DFT results

## triclinic NaSr4GdYAl(BO3)6 (space group #1)
r²SCAN0 results
theoretical least direct gap: 7.87 eV
density: 4.45 g/cm³
energy above competing phases: 18 meV/atom

## monoclinic ZrSnO4 (space group #13)
r2SCAN results
theoretical least direct gap: 4.33 eV

## melilite-type Ba2MgSi2O7
HSE06 results
theoretical least direct gap: 6.37 eV
density: 4.24 g/cm³
energy above competing phases: -20 meV/atom
measured: Ba2MgSi2O7 (phase not stated): density 4.26 g/cm³ (Eu-doped)

## cubic YAlO3 (space group #206)
HSE06 results
theoretical least direct gap: 6.16 eV

## monoclinic Cs11La13N2Se6S17 (space group #6)
HSE06 results
theoretical least direct gap: 2.10 eV

## orthorhombic PbSnSe2 (space group #38)
HSE06 results
theoretical least direct gap: 0.91 eV

## Na6LiAl3Ge2O12 (space group P2/m)
HSE06 results
theoretical least direct gap: 5.52 eV
theoretical band gap with spin-orbit coupling: 5.45 eV

## skutterudite CoAs3 (space group Im-3)
HSE06 results
theoretical least direct gap: 0.69 eV
measured: band gap 0.25 eV (thermal gap, approximate)

## orthorhombic ZnGeP2 (space group #33)
HSE06 results
theoretical least direct gap: 1.97 eV
theoretical band gap with spin-orbit coupling: 1.71 eV
measured: ZnGeP2 (I-42d): band gap 2.2 eV; ZnGeP2 (chalcopyrite, I-42d): smallest direct gap 2.37 eV (300 K, A transition, pseudodirect material)

## cubic In2SnO4 (space group #227)
r2SCAN results
theoretical least direct gap: 1.90 eV

## monoclinic Hf2ZrO5Se (space group #14)
r²SCAN+rVV10 results
theoretical least direct gap: 1.91 eV

## orthorhombic In2Si5N8 (space group #31)
HSE06 results
theoretical least direct gap: 1.25 eV
theoretical band gap with spin-orbit coupling: 0.45 eV